In4GeS3 (I4/mmm), +2% [100] uniaxial strain, lateral dimensions fixed by DFT (r2SCAN) -> nearest-neighbor distance averaged over all atoms 2.793 Å, shortest Ge nearest-neighbour distance 2.781 Å, first-shell Ge bond distance (max.) 2.866 Å
cadmium tin selenide CdSn3Se4 (P4/mmm), +3% [100]/[001] shear strain by DFT (r2SCAN) -> nearest-neighbor distance averaged over all atoms 2.886 Å, shortest Se nearest-neighbour distance 2.829 Å, first-shell Se bond distance (max.) 3.081 Å
zinc indium germanide Zn5InGe (P4/mmm), with the lattice vectors of Au5InGe by DFT (r2SCAN) -> nearest-neighbor distance averaged over all atoms 2.739 Å, average distance from the Zn site to its first coordination shell 2.966 Å
InAl2AsSb2 (P3m1), with the lattice vectors of InGa2AsSb2 by DFT (r2SCAN) -> nearest-neighbor distance averaged over all atoms 2.631 Å, mean bond length between the Al site and its 4 nearest neighbours 2.634 Å
ordered PtGe0.5Si0.5 (Fm-3m), with the lattice vectors of Ru2GeSi by DFT (r2SCAN) -> nearest-neighbor distance averaged over all atoms 2.568 Å, mean bond length between the Pt site and its 8 nearest neighbours 2.568 Å
Mg2Zn4SeTe5 (P3m1), on the lattice of Cd2Zn4SeTe5 by DFT (r2SCAN) -> nearest-neighbor distance averaged over all atoms 2.646 Å, mean bond length between the Mg site and its 4 nearest neighbours 2.763 Å
V3Ru2Ir (C2/m), on the lattice of V3Co2Ir by DFT (r2SCAN) -> nearest-neighbor distance averaged over all atoms 2.544 Å, mean bond length between the Ru site and its 12 nearest neighbours 2.587 Å
barium lanthanum niobium oxide Ba2LaNbO6 (C2/m), +2% [100] uniaxial strain, lateral dimensions fixed by hybrid DFT (HSE06) -> nearest-neighbor distance averaged over all atoms 2.181 Å, shortest La nearest-neighbour distance 2.385 Å, first-shell La bond distance (max.) 2.429 Å
intermetallic MgIr2Sn2 (P-3m1), +1.5% biaxial strain parallel to (11-20), zero out-of-plane strain by DFT (r2SCAN) -> nearest-neighbor distance averaged over all atoms 2.719 Å, shortest Sn nearest-neighbour distance 2.707 Å, first-shell Sn bond distance (max.) 2.808 Å
titanium zirconium nitride Ti4ZrN4 (I4/m), -4.5% biaxial strain parallel to (001), zero out-of-plane strain by DFT (r2SCAN) -> nearest-neighbor distance averaged over all atoms 2.021 Å, shortest Ti nearest-neighbour distance 2.004 Å, first-shell Ti bond distance (max.) 2.106 Å
hafnium molybdenum nitride HfMo3N4 (I4/mmm), with the lattice vectors of HfTi3N4 by DFT (r2SCAN) -> nearest-neighbor distance averaged over all atoms 2.147 Å, mean bond length between the Mo site and its 6 nearest neighbours 2.159 Å
SbP5 (Cm), on the lattice of AsP5 by r2SCAN+D3(BJ) -> nearest-neighbor distance averaged over all atoms 2.267 Å, mean bond length between the Sb site and its 3 nearest neighbours 2.533 Å
Y3NiLi2Al3 (P-62m), on the lattice of Y3NiZn2Al3 by DFT (r2SCAN) -> nearest-neighbor distance averaged over all atoms 2.707 Å, mean bond length between the Li site and its 9 nearest neighbours 2.920 Å
CuAgCdGeS2Te2 (C2), with the lattice vectors of CuAgCdSiS2Te2 by DFT (r2SCAN) -> nearest-neighbor distance averaged over all atoms 2.419 Å, mean bond length between the Ge site and its 2 nearest neighbours 2.277 Å
rhombohedral Bi2Se3 (R-3m), -4.5% [0001] uniaxial strain, lateral dimensions fixed by r2SCAN+D3(BJ) -> nearest-neighbor distance averaged over all atoms 2.883 Å, shortest Bi nearest-neighbour distance 2.841 Å, first-shell Bi bond distance (max.) 3.050 Å
Zr2SiAsTe2 (P-4m2), with the lattice vectors of Zr2GeAsTe2 by r2SCAN+D3(BJ) -> nearest-neighbor distance averaged over all atoms 2.854 Å, mean bond length between the Si site and its 8 nearest neighbours 2.786 Å